Computed values

With harmonic transition-state theory on RPBE//rev-vdW-DF2, we obtain for MoO2Cl2(ads) → MoOCl2(ads) + O(ads) on Si-terminated Mo5Si3(110) (remark: the saddle has no imaginary mode on a rigid slab; the barrier may be too low, as DFT didn't follow the whole path; it probably has a faster way to split) a log₁₀ of the forward rate constant kf (s⁻¹) at 200 °C of 12.9, a log₁₀ of the forward rate constant kf (s⁻¹) at 300 °C of 12.9, a log₁₀ of the forward rate constant kf (s⁻¹) at 400 °C of 12.9, a base-10 logarithm of the per-site reverse rate constant in s⁻¹ at 300 °C and unit coverages of 4.1 and a log10 of the reactive sticking probability at 300 °C of -0.7.
Calculations on aniline adsorbed on amorphous HfO2 with a surface F density of 6.7 nm⁻² (1.19 nm² cell, gas at 10 Pa) with transition-state theory on optB88-vdW//r2SCAN+rVV10 (remark: not checked against measurements; includes a rearrangement of the surface; one patch of a glass that a learned potential made; the slab has a lower form) yield a lg θeq for molecular adsorption at 250 °C, with no reactions considered of -0.3.
With r2SCAN, we obtain for the 180° domain wall on the (21-30) plane in wurtzite CdSe (an IDB* with a kink every 2½ cells, whose step moves those kinks, at -3% biaxial strain across the polar axis) (remark: not checked against measurements) a domain wall energy of 134.9 mJ/m², an activation energy per unit area for moving the entire domain wall one step of 77.5 mJ/m² and a polarization difference across the domain wall of 106.9 μC/cm2.
Calculations on the Ir(CO)3⁺ + SiH3 + 2e⁻ channel in electron ionization of gas-phase Ir(SiH3)(CO)3 with r2SCAN-D4//ωB97X-D3(BJ) (remark: not checked against measurements) yield a thermodynamic threshold (T = 0 K) of 10.90 eV.
With r2SCAN on r2SCAN+rVV10 geometries, we obtain for a surface Ta atom (bonded to 6 O; 2.8 Å below the surface's top heavy atom; one of 3 alike) of amorphous Ta2O5 with 4.7 OH per nm² (remark: one small patch, and a learned potential made the glass; the surface is metastable, as it has a lower form) an initial-state Bader charge of Ta (no core hole) of 2.96 e, a Bader atomic charge q(Ta) in the core-hole final state, hole charge counted of 2.86 e and an initial-state Ta 4f7/2 CLS range over like atoms (max − min) of 0.34 eV.
Calculations on the etch step (*Ge)(*GeH)2GeH + HF(g) + H2O(g) → (*Ge)(*GeH)2GeF + H2(g) + H2O(g) (HF replacing H, with H2O as the proton's relay) on Ge(110) surface with each topmost Ge atom bonded to one H atom (1.36 nm² cell) with r2SCAN+rVV10 yield a length of the new germanium–fluorine bond in the reaction product of 1.78 Å.
Calculations on gaseous CrO2Cl⁺ (singlet, cation of: chlorodioxochromium) with ωB97X-D3(BJ) yield a q_Hirshfeld(Cr) of 1.08 e, a Hirshfeld charge per O atom of -0.09 e and a q_Hirshfeld(Cl) of 0.10 e.
With r2SCAN, we obtain for a gallium vacancy defect (Vac_{Ga}) in monoclinic GaInO4Zn in P2/m (with its cations ordered, net spin 1 μB at charge -2 and 0 μB at charge -3) (remark: one charge is never the lowest (negative U); the same atoms are lower as another defect; less sure for a partly filled level; such energies were too low in their lab check) an Eem for electron capture at q = -2 (vertical, if radiative) of 0.39 eV, an E_abs for electron photoemission to the conduction band from q = -3 (vertical) of 1.20 eV, a vertical emission energy for recombination of a valence band hole with the defect in charge state -3 of 0.60 eV and a vertical optical transition energy for hole ionization at q = -2 of 1.40 eV.
With r2SCAN, we obtain for polar o-HfO2 with 3.12% of the cations replaced by Ca and 1.56% of the O sites left vacant as compensation ((111) film at 0% biaxial strain, one quasi-random Hf31CaO63 cell, single domain, axis 1 the long one and 3 along the polarization as counted from fluorite) (remark: not checked against measurements) a piezoelectric coefficient e33 of -1.17 C/m2, a piezoelectric coefficient e31 of -1.62 C/m2, a piezoelectric coefficient e32 of -1.43 C/m2, a piezoelectric coefficient e15 of -0.26 C/m2 and a piezoelectric coefficient e24 of 0.57 C/m2.
With r2SCAN+rVV10 on rescaled rev-vdW-DF2 geometries, we obtain for Ge-substituted Ir(111) (one host atom replaced in the top layer) (remark: the same calculation in rev-vdW-DF2 missed its lab check on pure metals) an energy to replace one iridium atom with germanium using the elemental solids as reservoirs of -0.88 eV and an impurity segregation energy, E(this site) − E(same site type 4.4 Å deep) of -1.42 eV.
Calculations on interstitial Ag in alpha-Al2O3 in R-3c with HSE06 (remark: a lower state may be missing; the guest may have taken a host atom's site; this method missed its lab check on levels) yield a zero-phonon line (ZPL) for electron capture at q = +2 of 5.66 eV, a Franck–Condon relaxation energy on electron trapping by the +2 charge state of 1.48 eV, a mean energy of the phonons coupled to electron capture by a center of charge +2 of 78 meV, a lower limit of the Huang-Rhys parameter for electron capture at q = +2 of 19.0, a classical barrier height Eb for radiationless electron capture at defect charge +2 of 2.95 eV and a PL peak position for radiative electron capture by the +2 charge state of 4.18 eV.
Calculations on the dissociative attachment process e + CaH2 → H + CaH⁻ in the gas phase with r2SCAN-D4//ωB97X-D3(BJ) (remark: not checked against measurements) yield a thermodynamic threshold (T = 0 K) of 1.71 eV.
Calculations on the etch step (*Ge)GeF3 + HF(g) + H2O(g) → *GeH + GeF4(g) + H2O(g) (HF breaking the last Ge-Ge back bond, with H2O as the proton's relay; once the site has reacted with 2 HF) on Si0.5Ge0.5(100)-(2×1) surface, each dimer atom capped by one H (1.22 nm² cell) with r2SCAN+rVV10 (remark: one random arrangement of the alloy) yield a r(Ge–H) for the newly formed bond, product of 1.53 Å.
Calculations on Si–N bond rupture upon H3PO4 attack on the silicon nitride model compound Si(NH2)3-NHSiH3 in aqueous media (3 further explicit waters, etchant at 1 mol/L, associative path) with r2SCAN-D4/SMD//B3LYP-D4 (remark: this method missed its lab check) yield a complexation free energy at 25 °C (reactant complex minus separated reactants) of -19.6 kJ mol⁻¹, a Gibbs free energy change at 25 °C from the separated reactants to transition state 1 (Si-O bond-forming step) of 4.5 kJ mol⁻¹, a relative Gibbs energy of intermediate 1 (adduct, 25 °C, separated reactants = 0) of -42.3 kJ mol⁻¹, a relative Gibbs energy of TS2 (2 H transfers, 25 °C, separated reactants = 0) of -37.8 kJ mol⁻¹, a ΔG(IM2) relative to isolated reactants (adduct, T = 25 °C) of -76.7 kJ mol⁻¹ and a TS3 Gibbs energy vs. free reactants (2 H transfers, 25 °C) of -33.5 kJ mol⁻¹.
With B2GP-PLYP-D3(BJ)//ωB97X-D3(BJ), we obtain for electron-induced dipolar dissociation (DD) of an isolated ZrO molecule into Zr⁺ and O⁻ (remark: not checked against measurements; a ground state's spin is unsure; an atom's spin-orbit lowering may be too small) a thermodynamic threshold (T = 0 K) of 12.99 eV.
Calculations on antisite mixing between the sublattices of hexagonal Si2Ta in P6222 (long-range order parameter 0.50, where 1 is ordered and 0 random) with LDA on PBEsol geometries (remark: the lattice partly rebuilt itself on relaxing; a cell changed shape, which a film might not allow) yield a density of states at the Fermi level of 0.41 states/(eV atom) and a ΔE per atom with respect to the ideal crystal of 0.385 eV per atom.
Calculations on migration of the hydrogen interstitial in orthorhombic Si2Ti in Fddd (at the highest saddle for diffusion in three dimensions, H next to 2 Si and 1 Ti) with r2SCAN yield a vibrational quantum of H for the lower of two modes orthogonal to the reaction coordinate (rigid host) of 154 meV and a higher vibrational energy ħω of H perpendicular to the migration path (host atoms fixed) of 209 meV.
Calculations on an O atom (bonded to 3 Ga; 3.99 Å from the defect) at an O vacancy holding one H (charge +1; as H on metal; the missing O was bonded to 3 Ga; nearest metals Ga at 1.8 Å, Ga at 1.8 Å, Ga at 2.6 Å, Ga at 3.1 Å and Ga at 3.4 Å) in non-crystalline Ga2O3 with r2SCAN (remark: such values missed their lab check; a learned potential made the glass) yield an oxygen-17 quadrupolar coupling C_Q of 5.99 MHz and an electric field gradient asymmetry parameter of 0.76.
With transition-state theory on r2SCAN+rVV10, we obtain for tetrakis(dimethylamido)hafnium adsorbed on a full inhibitor layer of C6H6 (bound by C6H6 → C6H5* + ½ H2; 2.7 per nm²), less one molecule per cell, on bare W(110) surface (1.48 nm² cell, gas at 10 Pa) (remark: not checked against measurements; with estimated vibrations) a lg θeq for molecular adsorption at 250 °C, with no reactions considered of -6.2.
Calculations on a Cl atom (in Cl2Si; bonded to Si; one of 2 alike) of reacted SiCl2 (turned into Cl2HOSi (with OH from the slab, on Si)) on OH-terminated α-cristobalite SiO2(101) bearing 4.9 single Si–OH groups per square nanometer (coverage 0.61 per nm²) with HSE06 ΔSCF on r2SCAN+rVV10 geometries (remark: not checked against measurements; other products may be lower) yield an EB(Cl 2p3/2) − EB(Cl 2p3/2, Cl bonded to Si in SiCl2 gas) of -0.52 eV.
Calculations on the gas-phase DI channel e⁻ + ScHCl2 → 2e⁻ + ScHCl⁺ + Cl with PBE0-D3(BJ)//ωB97X-D3(BJ) (remark: not checked against measurements) yield a thermodynamic threshold (T = 0 K) of 12.09 eV.
Calculations on slip by 1/6[11-2] on the (111) plane in cubic C in Fd-3m (in the glide set, with 2×10²⁰ free electrons per cm³) with PBEsol on r2SCAN geometries (remark: not checked against measurements) yield a γus (normal relaxation only) of 5433 mJ/m² and a γ-surface energy at the full slip vector, atoms relaxed only perpendicular to the slip plane of 259 mJ/m².
Calculations on [Ga(C7H5O2)(H2O)5]²⁺ in aqueous solution (octahedral, singlet, ligand bound by 1 carboxyl O; ligand, in any protonation state: benzoate) with ωB97M-V/SMD//B3LYP-D4 with no outer waters yield a Ga IAO atomic charge of 1.40 e, an intrinsic atomic orbital charge on the benzoate ligand of -0.52 e, an IAO charge per coordinated H2O (avg.) of 0.23 e and a highest IAO charge on any H atom of 0.455 e.
Calculations on CH3CCH2* + O* → CH3CCH* + OH* on Mo(110) with rev-vdW-DF2 (remark: not checked against measurements) yield a reaction energy for separately adsorbed reactants and products of -0.06 eV.
With rev-vdW-DF2, we obtain for CH3C(CH2)CHC(CH2)CH2_ads on ruthenium (10-15) a sum of net atomic Bader charges over the adsorbate of -0.56 e, a Δφ on adsorption at 1.35 nm² per adsorbate of -0.55 eV and a highest harmonic wavenumber of the adsorbate of 3109 1/cm.
With HSE06 on r2SCAN geometries, we obtain for Sr_i in amorphous SiO2 (charge 0, mean over cells' lowest sites) (remark: not checked against measurements; a learned potential made the glass) a solution energy relative to a free Sr atom of -1.94 eV.
With r2SCAN+rVV10, we obtain for an MFM capacitor at V = 0 (film: Pca21 Hf0.5Zr0.5O2 (001), both electrodes: TiN (111) with Ti termination) (8 cation planes thick, ordered alloy, rock-salt TiN strained to fit the film, abrupt single-domain model, polarization counted from cubic fluorite, with Ti in place of all the outermost cations at its top interface, polarized toward the top interface, at the interface that the polarization points toward) (remark: not checked against measurements; the film became distorted at an interface; the film reconstructed here) an interfacial separation (outermost film cations to first electrode plane) of 2.56 Å, a buckling of the interfacial electrode plane of 0.13 Å, a Bader charge summed over the near half of the electrode, per interface area of 6.95 e/nm², a Bader atomic charge averaged over the film's outermost O atoms of -1.36 e and a greatest out-of-plane protrusion of the film's O atoms past its interfacial cation layer of 1.47 Å.
With r2SCAN+rVV10, we obtain for wurtzite GaN with In on 16.7% of the cation sites ((0001) film at -3% biaxial strain, one quasi-random Ga40In8N48 cell) a mean atomic charge of Ga from Bader analysis of 1.67 e, a mean atomic charge of In from Bader analysis of 1.58 e and a mean atomic charge of N from Bader analysis of -1.66 e.
With r2SCAN on HSE06 geometries, we obtain for a defect pair of a nitrogen vacancy defect and arsenic incorporated on the nitrogen sublattice (Vac_{N}–As_{N}) in wurtzite GaN in P63mc (charge 0, spin 1/2, about Cs symmetry, nucleus: Ga with 4 N at 1.94 to 1.95 Å, 3.2 Å from the atom with the most spin, mean of 2 alike) a CQ(⁶⁹Ga) of -2.69 MHz and a local spin population from Voronoi analysis of 0.006 electrons.
With r2SCAN, we obtain for a-In-Ga-Zn-O (In:Ga:Zn = 2:1:3) containing an O_i defect (charge 0, as a peroxide ion, with O bonded to In at 2.15 Å, In at 2.27 Å, and O bonded to Zn at 1.93 Å, Zn at 2.07 Å) (remark: a learned potential made the glass) a bond distance R_O–O of 1.485 Å, a harmonic frequency of the defect's highest localized mode with the host clamped of 876 1/cm and a mean q_Bader of that O of -0.70 e.
Calculations on Ge_Zn with added H near the a-Al2O3/a-InGaZn4O7 interface (2.3 Å into the amorphous InGaZn4O7 from interface 1) with r2SCAN (remark: one site in one model; includes a wider rearrangement of the stack; not checked against measurements) yield an energy released on binding a free H atom, with the defect in charge state +2 both before and after of 1.25 eV.
With ωB97X-D3(BJ), we obtain for gaseous BCl2⁺ (singlet, cation of: boron dichloride) a zero point energy (ZPE) of 0.169 eV.